Computed values

Crystal, Space group, Theory, Result
Ca2VWO6, P21/c, r²SCAN+U, b-axis hole effective mass 3.4 m0; hole effective mass at 2° from the a axis 6.2 m0; valence-band hole effective mass at an angle of 2° to the reciprocal axis c* 9.6 m0
CsKHgO2, I4mm, r²SCAN, m* of holes parallel to the (001) plane 1.7 m0; hole mass parallel to the c-axis 2.8 m0
RbVSe2, Fddd, r²SCAN+rVV10, m_h* along a 1.6 m0; hole mass parallel to the c-axis 12 m0; b-axis hole effective mass 14 m0
K5AuSb2, R-3m, r²SCAN+rVV10, m* of holes parallel to the (001) plane 3.4 m0; hole mass parallel to the c-axis 1.6 m0
Tl2AgPu3O12, C2/m, r²SCAN, hole mass along an axis tilted 18° from [10−1] 2.4 m0; hole mass along an axis tilted 14° from [101] 6.6 m0; b-axis hole effective mass 7.6 m0
K2NpGeTe4, P2/m, r²SCAN+rVV10, m_h* along a 0.54 m0; b-axis hole effective mass 1.2 m0; hole effective mass perpendicular to the ab plane 12 m0
KHg2InSe4, I222, r²SCAN+rVV10, hole mass parallel to the c-axis 1.5 m0; m_h* along a 1.8 m0; b-axis hole effective mass 1.9 m0
Rb2OsO2Cl4, I4/mmm, r²SCAN+rVV10, m* of holes parallel to the (001) plane 1.6 m0
K3Ca2OsO6, C2/m, r²SCAN, m_h* along a 2.9 m0
Li4SnGeO6, C2, r²SCAN, valence-band hole effective mass at an angle of 17° to the reciprocal axis c* 1.9 m0; b-axis hole effective mass 2.4 m0; hole effective mass at 17° from the a axis 3.9 m0
cobalt pyroarsenate (Co2As2O7), Cm, r²SCAN+U, valence-band hole effective mass at an angle of 2° to the reciprocal axis c* 9.7 m0; b-axis hole effective mass 20 m0; hole effective mass at 2° from the a axis 26 m0
CsRbMgPb, P21/m, r²SCAN, m* of holes at 16° from the c-axis 1.2 m0; b-axis hole effective mass 2.7 m0; hole effective mass at 16 degrees from the direction perpendicular to the bc plane 4.8 m0
Sr2MgBr6, P21/c, r²SCAN+rVV10, m* of holes at 13° from the c-axis 0.99 m0; b-axis hole effective mass 3.1 m0; hole effective mass at 13 degrees from the direction perpendicular to the bc plane 3.4 m0
BaMg2(PO4)2, R-3, r²SCAN, m* of holes parallel to the (001) plane 3.2 m0; hole mass parallel to the c-axis 5.4 m0
NaV2O4, Pmmn, r²SCAN+U, hole mass parallel to the c-axis 0.80 m0; m_h* along a 2.9 m0; b-axis hole effective mass 6.0 m0
CuPtCl6, C2/m, r²SCAN+rVV10, m_h* along [101] 0.77 m0; m_h* along [10−1] 1.4 m0
CsNpCl6, R-3m, r²SCAN+rVV10, m* of holes parallel to the (001) plane 12 m0
HfZrSe4, C2/m, r²SCAN+rVV10, b-axis hole effective mass 0.26 m0; hole mass parallel to the c-axis 0.26 m0; m_h* normal to the bc plane 1.8 m0
monoclinic RbTaO3, C2/m, r²SCAN, b-axis hole effective mass 5.2 m0; m* of holes at 2° from the c-axis 17 m0; hole effective mass at 2 degrees from the direction perpendicular to the bc plane 30 m0
MgSnP14, Pnma, r²SCAN, b-axis hole effective mass 0.72 m0; hole mass parallel to the c-axis 1.8 m0; m_h* along a 4.0 m0
BaAl2TiO6, C2/c, r²SCAN, hole mass along an axis tilted 9° from [101] 3.5 m0; b-axis hole effective mass 17 m0; hole mass along an axis tilted 11° from [10−1] 20 m0
Ca2RhF8, C2/m, r²SCAN, hole mass along an axis tilted 19° from [10−1] 13 m0; hole mass along an axis tilted 22° from [101] 26 m0; b-axis hole effective mass 35 m0
CaBiCuSe3, P21/m, r²SCAN+rVV10, b-axis hole effective mass 0.40 m0
FeCrV2O8, C2/m, r²SCAN+U, m_h* along a 6.3 m0; b-axis hole effective mass 7.7 m0